When a Sn dopant on a Ga site (SnGa) (10-fold site) in La3Ga3Al8 (#71) (1/9 substitution) is calculated with GGA-PBEsol, the substitution energy is 0.4 eV.
When a Na dopant on a Ca site (NaCa) in CaIn2Ge2 (#164) (1/6 substitution) is calculated with GGA-PBEsol, the substitution energy is 1.4 eV.
When a Sn dopant on an Al site (SnAl) (next to 4 As) in Ga5Al2P3As4 (#1) (1/4 substitution) is calculated with SevenNet-0 (machine-learned potential), the substitution energy is 1.1 eV.
We ran GGA-PBEsol on an Al dopant on a Pd site (AlPd) in pyrite-type PdN2 (1/16 substitution) (remark: doubtful) and found that its substitution energy is -2.2 eV.
When a Mg dopant on a Sc site (MgSc) (site 1 of 3) in Sc3ZrGe2C2 (#156) (1/12 substitution) is calculated with optB88-vdW (remark: doubtful: it includes the strain energy of another functional's geometry), the substitution energy is 2.4 eV.
We ran r²SCAN on a Sb dopant on a Sn site (SbSn) in Ba2Ga3Sn (#25) (1/4 substitution) and found that its substitution energy is -0.4 eV.
When a Mo dopant on a Ti site (MoTi) in TiTa2Sb (#131) (1/8 substitution) is calculated with r²SCAN, the substitution energy is 0.1 eV.
When Ru substituting for Rh (site 1 of 4) in Mg2Rh9Zn (P4/mmm) (1 in 36) is calculated with r²SCAN, the substitution energy is 0.5 eV.